Computed values

r2SCAN + Landauer transport predicts that Σ3 (111)[1-10] symmetric tilt grain boundary of CsCl-structured RuAl with substitutional Ag on Ru sites (6.49 solute atoms per nm²) (remark: this method missed its lab check on pure metals' clean boundaries; the solute hardly binds there; the solute's site lies off the boundary plane; may not be converged) has an impurity-induced excess boundary resistance (resistance × area) of 0.42 fΩ m², an area-normalized resistance of 1.92 fΩ m², a mean electron reflectance of 72.7 % and a Landauer–Büttiker conductance per unit area of 0.3785 ×10¹⁵ S/m².
PBEsol + Landauer transport predicts that Ag substituting for Ni at the Σ3 (111)[1-10] symmetric tilt grain boundary in CsCl-type NiAl (3.52 solute atoms per nm²) (remark: the same calculation in r2SCAN missed its lab check on pure metals' clean boundaries; may not be converged) has an impurity-induced excess boundary resistance (resistance × area) of 0.127 fΩ m², an area-normalized resistance of 0.807 fΩ m², a mean electron reflectance of 46.7 % and a Landauer–Büttiker conductance per unit area of 0.5785 ×10¹⁵ S/m².
r2SCAN + Landauer transport predicts that the Σ11 (113)[1-10] symmetric tilt grain boundary in L1₂ Al3Sc with Mn at the Al site (1.81 solute atoms per nm²) (remark: this method missed its lab check on pure metals' clean boundaries; the functionals differ widely on the added resistance; what a magnetic solute adds depends strongly on the functional; may not be converged) has an impurity-induced excess boundary resistance (resistance × area) of -0.18 fΩ m², an area-normalized resistance of 1.56 fΩ m², a mean electron reflectance of 47.1 % and a Landauer–Büttiker conductance per unit area of 0.3025 ×10¹⁵ S/m².
r2SCAN + Landauer transport gives Ta at the Σ9 (221)[1-10] symmetric tilt grain boundary in fcc Rh (substituting for Rh, 1.15 solute atoms per nm²) (remark: this method missed its lab check on pure metals' clean boundaries; may not be converged) an impurity-induced excess boundary resistance (resistance × area) of 0.051 fΩ m², an area-normalized resistance of 0.455 fΩ m², a mean electron reflectance of 50.7 % and a Landauer–Büttiker conductance per unit area of 1.113 ×10¹⁵ S/m².
r2SCAN + Landauer transport gives fluorine at the symmetric [1-10] tilt boundary Σ3 (112) of fcc copper (substituting for Cu, 1.6 solute atoms per nm²) (remark: this method missed its lab check on pure metals' clean boundaries; may not be converged) an impurity-induced excess boundary resistance (resistance × area) of 0.154 fΩ m², an area-normalized resistance of 0.259 fΩ m², a mean electron reflectance of 22.6 % and a Landauer–Büttiker conductance per unit area of 0.8721 ×10¹⁵ S/m².
PBEsol + Landauer transport predicts that W at the symmetric Σ9 (114)[1-10] tilt GB in Ir (fcc) (substituting for Ir, 0.8 solute atoms per nm²) (remark: the same calculation in r2SCAN missed its lab check on pure metals' clean boundaries; a lower structure may exist; may not be converged) has an impurity-induced excess boundary resistance (resistance × area) of 0.046 fΩ m², an area-normalized resistance of 0.589 fΩ m², a mean electron reflectance of 54.8 % and a Landauer–Büttiker conductance per unit area of 0.9312 ×10¹⁵ S/m².
PBEsol + Landauer transport predicts that Sc at the Σ5 (210)[001] symmetric tilt grain boundary in bcc Mo (substituting for Mo, 1.13 solute atoms per nm²) (remark: the same calculation in r2SCAN missed its lab check on pure metals' clean boundaries; may not be converged) has an impurity-induced excess boundary resistance (resistance × area) of 0.011 fΩ m², an area-normalized resistance of 0.918 fΩ m², a mean electron reflectance of 53.5 % and a Landauer–Büttiker conductance per unit area of 0.5826 ×10¹⁵ S/m².
r2SCAN + Landauer transport predicts that the bcc W Σ7(321)[-111] symmetric tilt GB with Si solute (substituting for W, 5.32 solute atoms per nm²) (remark: this method missed its lab check on pure metals' clean boundaries; the solute changed the boundary's structure; may not be converged) has an impurity-induced excess boundary resistance (resistance × area) of 0.45 fΩ m², an area-normalized resistance of 1.63 fΩ m², a mean electron reflectance of 57.5 % and a Landauer–Büttiker conductance per unit area of 0.3532 ×10¹⁵ S/m².
PBEsol + Landauer transport predicts that Ag at the Σ7 (0001) twist grain boundary in hcp Ru (substituting for Ru, 2.26 solute atoms per nm²) (remark: the same calculation in r2SCAN missed its lab check on pure metals' clean boundaries; the solute changed the boundary's structure; may not be converged) has an impurity-induced excess boundary resistance (resistance × area) of 0.052 fΩ m², an area-normalized resistance of 0.677 fΩ m², a mean electron reflectance of 53.2 % and a Landauer–Büttiker conductance per unit area of 0.7853 ×10¹⁵ S/m².
PBEsol + Landauer transport predicts that substitutional Mn on the Si sublattice at the Σ3 (112)[1-10] symmetric tilt boundary in fluorite CoSi2 (0.96 solute atoms per nm²) (remark: the same calculation in r2SCAN missed its lab check on pure metals' clean boundaries; what a magnetic solute adds depends strongly on the functional; may not be converged) has an impurity-induced excess boundary resistance (resistance × area) of 0.12 fΩ m², an area-normalized resistance of 1.72 fΩ m², a mean electron reflectance of 58.5 % and a Landauer–Büttiker conductance per unit area of 0.3392 ×10¹⁵ S/m².
r2SCAN + Landauer transport gives Zn substituting for Cu at the Σ5 (310)[001] symmetric tilt grain boundary in θ-CuAl2 (2.2 solute atoms per nm²) (remark: this method missed its lab check on pure metals' clean boundaries; may include another fault beside the boundary; the solute hardly binds there; the solute's site lies off the boundary plane; may not be converged) an impurity-induced excess boundary resistance (resistance × area) of 0.032 fΩ m², an area-normalized resistance of 0.535 fΩ m², a mean electron reflectance of 33.1 % and a Landauer–Büttiker conductance per unit area of 0.6190 ×10¹⁵ S/m².
LAK + Landauer transport gives substitutional Mg on Si sites at the (113) twin boundary in C54 TiSi2 (2.79 solute atoms per nm², with a the shortest axis and c the longest) (remark: the same calculation in r2SCAN missed its lab check on pure metals' clean boundaries; may not be converged) an impurity-induced excess boundary resistance (resistance × area) of 0.23 fΩ m², an area-normalized resistance of 1.89 fΩ m², a mean electron reflectance of 53.3 % and a Landauer–Büttiker conductance per unit area of 0.2820 ×10¹⁵ S/m².